First-principles data

Formula; Case; Method; Remark; Base-10 logarithm of the forward reaction rate constant in s⁻¹ at 200 °C; Base-10 logarithm of the forward reaction rate constant in s⁻¹ at 300 °C; Base-10 logarithm of the forward reaction rate constant in s⁻¹ at 400 °C
reaction Al(CH3CH(CH2)CH3)3* → Al(CH3CH(CH2)CH3)2* + CH3CH(CH2)CH3* on Al/Ni-terminated NiAl(110) precovered with 1.8 CH3CH(CH2)CH3 per nm²; supercell area of 1.64 nm²; harmonic transition-state theory on r²SCAN+rVV10//rev-vdW-DF2; "the same calculation in rev-vdW-DF2 missed its lab check on clean surfaces' barriers; an adsorbed state may be short-lived; may be too fast, as any rise to the separated fragments isn't counted"; 12.0; 12.1; 12.2